Calculated properties

Ni-Cu-Al compound NiCu$_2$Al [R3m], (11-20) face, thickness t = 7.9 Å
functional: DFT-r2SCAN
surface energy: 1.65 J/m²

InAlPSb [Cc], (010) face, thickness t = 4.2 Å
functional: DFT-r2SCAN
surface energy: 0.51 J/m²

Ti-Co-Ga compound Ti$_2$CoGa$_3$ [P6$_3$/mmc], (10-10) face, thickness t = 4.3 Å
functional: r2SCAN+rVV10
surface energy: 1.82 J/m²

Hg$_2$ZnSTe$_2$ [I-4m2], (100) face, thickness t = 8.7 Å
functional: HSEsol
remark: doubtful: it includes the strain energy of another functional's geometry
surface energy: 0.23 J/m²

Pd-Ni compound Pd$_2$Ni [I4/mmm], (100) face, thickness t = 5.4 Å
functional: HSEsol
remark: doubtful: it includes the strain energy of another functional's geometry
surface energy: 1.82 J/m²

La-Ir-Pd-Ga compound LaIrPdGa$_2$ [P4/nmm], (100) face, thickness t = 8.5 Å
functional: r2SCAN+SOC
surface energy: 1.19 J/m²

Ru-Ir-Cu-Al compound Ru$_2$Ir$_2$CuAl$_3$ [R-3m], (11-20) face, thickness t = 6.3 Å
functional: DFT-r2SCAN
surface energy: 2.44 J/m²

WIr2In [P4/mmm], (110) surface, 8.1 Å film
functional: DFT-PBEsol
surface energy: 2.44 J/m²

Mn-Au-Sn compound MnAu$_2$Sn$_6$ [Immm], (001) face, thickness t = 7.1 Å
functional: DFT-PBEsol
surface energy: 0.57 J/m²

ordered Zr$_{0.8}$Ti$_{0.2}$In [P4/mmm], (110) face, thickness t = 4.4 Å
functional: PET-OMAD-S (machine-learned potential)
surface energy: 1.34 J/m²

Ca-Ag-Ga compound CaAg$_3$Ga$_3$ [P2$_1$/m], (010) face, thickness t = 6.5 Å
functional: DFT-r2SCAN
remark: doubtful: it includes the strain energy of another functional's geometry
surface energy: 0.82 J/m²

V-Pt compound V$_{11}$Pt [Immm], (001) face, thickness t = 12.4 Å
functional: HSEsol
remark: doubtful: it includes the strain energy of another functional's geometry
surface energy: 3.35 J/m²

Ru-Ni compound Ru$_4$Ni$_3$ [C2/m], (001) face, thickness t = 7.6 Å
functional: DFT-r2SCAN
surface energy: 2.78 J/m²

Hf-Ru-In compound Hf$_5$Ru$_4$In [P4/mmm], (110) face, thickness t = 6.7 Å
functional: r2SCAN+SOC
remark: doubtful: it includes the strain energy of another functional's geometry
surface energy: 2.18 J/m²

Ta2Ni3 [P4/nmm], (100) surface, 6.3 Å film
functional: PET-OMat-S (machine-learned potential)
surface energy: 2.81 J/m²

Eu2CN2Cl2 [C2/m], (100) surface, 14.2 Å film
functional: DFT-PBEsol
surface energy: 0.76 J/m²